First-principles data

## B3 La1 O6 in C2/c
GW (G0W0 from r2SCAN) results
calculated band gap: 8.8 eV

## Ag1 Au1 Ba6 Pt1 in P-31c
r2SCAN results
calculated band gap: 0.0 eV

## Co3 Ni7 in Amm2
r2SCAN results
calculated band gap: 0.0 eV

## Al1 Ba2 Bi1 O6 in Fm-3m
r2SCAN results
calculated band gap: 0.3 eV

## Br6 K1 Tc1 Tl1 in P-31c
HSE06 results
calculated band gap: 2.2 eV

## Ba2 O6 Pd1 Pu1 in R-3
r2SCAN+U results
calculated band gap: 0.9 eV

## Hf4 Ir5 Mg1 in P4/mmm
r2SCAN results
calculated band gap: 0.0 eV

## F6 Hg2 Mg1 in P4<sub>2</sub>/mnm
HSE06 results
calculated band gap: 3.6 eV

## As2 Cs1 Ir1 Ru1 in I-4m2
HSE06 results
calculated band gap: 0.0 eV

## Bi2 Ca1 F8 in C2/m
HSE06 results
calculated band gap: 5.9 eV

## In1 O11 P3 Pb2 in P2<sub>1</sub>/c
HSE06 results
calculated band gap: 5.7 eV

## EuBS3O12 in C2/c
HSE06 results
calculated band gap: 2.7 eV